Computed values

Calculations on the reaction O-V(NMe2)3* + H2O + H2O → O-V(NMe2)2(OH)* + HNMe2 + H2O (co-reactant's ligand exchange; following O-H* + V(NMe2)4 → O-V(NMe2)3* + HNMe2; the grafted V is bonded to one O of the surface) on low-cristobalite SiO₂(101) with 4.9 single silanol groups per square nanometre (1.63 nm² supercell) with r²SCAN+rVV10 (remark: this method missed its lab check on barriers; the reference surface isn't in its lowest form; the reference surface relaxed to a lower form) yield an Ea (relative to the adsorbed state) of 0.19 eV, a TS energy vs. separated reactants of -0.42 eV, an energy barrier of the reverse surface reaction, from adsorbed products of 0.83 eV and an energetic span δE, max(Ej − Ei) with state j after state i, desorption included of 1.15 eV.
With HSE06-D3(BJ)//r²SCAN+rVV10, we obtain for the etch step (*Ge)2(*GeH)Ge• + PF5(g) → (*Ge)2(*GeH)GeF + PF4(g) (the dangling bond taking F from PF5) on Ge(100)-(2×1), with one H on each dimer atom (1.28 nm² cell) (remark: this method missed its lab check on barriers; a state is metallic, and so sensitive to the k-mesh; its electronic state is in doubt; other bonds change too; semilocal DFT tends to lower or remove radicals' barriers) a forward barrier from the adsorbed state of 0.83 eV, an ETS (relative to separated reactants) of 0.62 eV, a backward activation energy Ea,b (adsorbed products as reference) of 0.61 eV and a maximum energy increase from any state to any later state along the reaction path, counting desorption of 0.96 eV.
With RPBE//r²SCAN+rVV10, we obtain for the etch step (*As)2(*AsBr)InBr → the surface without it + InBr(g) (InBr leaving; once the site has reacted with 1 Br2) on bare InAs(110) (1.57 nm² cell) (remark: not checked against measurements; the saddle covers only part of the step) an energy barrier of 1.91 eV and a highest overall barrier between any state and a later state, with the desorption step counted of 1.91 eV.
With HSE06-D3(BJ)//r²SCAN+rVV10 with a CCSD(T) cluster correction, we obtain for the reaction CH3(g) + H* → CH4(g) (abstraction by a radical) at a surface Ge atom next to Ge on H-terminated Si(001)-(2×1) (cell area 2.36 nm²) (remark: r2SCAN+rVV10 missed its lab check on barriers) a forward barrier from the adsorbed state of 0.11 eV, an energy of the transition state with respect to the infinitely separated reactants of -0.03 eV, a reverse energy barrier from the product state before desorption of 1.59 eV and an overall barrier height including desorption, max(Ej − Ei) over all states i and later states j of 0.14 eV.
With HSE06-D3(BJ)//r²SCAN+rVV10 with a ωB97M-V cluster correction, we obtain for the etch step (*Si)2SiCl2 + Br(g) → (*Si)SiBrCl2 + *Si• (Br• breaking the Si-Si back bond; once the site has reacted with 1 Cl2) on mono-Cl-terminated Si(100)-(2×1) (one Cl bonded to each dimer atom) (1.18 nm² supercell) (remark: r2SCAN+rVV10 missed its lab check on barriers; includes the strain of a crowded layer; semilocal DFT tends to lower or remove radicals' barriers; the path was followed in a higher electronic state) an activation energy Ea, referenced to the adsorbed state of 0.27 eV and a barrier height for the reverse reaction of 1.85 eV.
With RPBE//r²SCAN+rVV10, we obtain for the etch step (*N)2(*NH)SiF + HF(g) → (*N)2SiF2···*NH2 (HF adding across the Si-N back bond (to *NH); biaxially strained by +4%) on β-phase Si₃N₄ (0001) surface functionalized with NH₂ at 6.0 groups/nm² and NH at 6.0 groups/nm² (cell area 1.62 nm²) (remark: r2SCAN+rVV10 missed its lab check on barriers; a higher saddle may lie on the way) a forward barrier from the adsorbed state of 1.52 eV.
Calculations on the reaction PH2C(CH3)3(g) → PHC(CH3)3* + H* (dissociative adsorption; PHC(CH3)3 goes to the In atom and H to the P atom) at two bonded surface atoms (bare In and bare P) on clean (111)A surface of InP with 2×2 reconstruction (1.80 nm² supercell) with RPBE//r²SCAN+rVV10 (remark: r2SCAN+rVV10 missed its lab check on barriers) yield an Ea (relative to the adsorbed state) of 1.08 eV, a TS energy vs. separated reactants of 1.00 eV and a reverse activation barrier Ea(rev) of 0.98 eV.
With RPBE//r²SCAN+rVV10, we obtain for the ligand transfer O* + SO2Cl2 → O-SO2Cl* + Cl*, which hands Cl to a top Sc atom (originally bonded to 5 O) on bare bixbyite Sc2O3(111) (1.67 nm² cell) (remark: not checked against measurements; the ligand ends on another atom) an activation energy Ea, referenced to the adsorbed state of 0.96 eV, an ETS relative to the separated reactants of 1.02 eV, a barrier height for the reverse reaction of 2.73 eV and an overall barrier height, max(Ej − Ei) for state j after state i of 1.02 eV.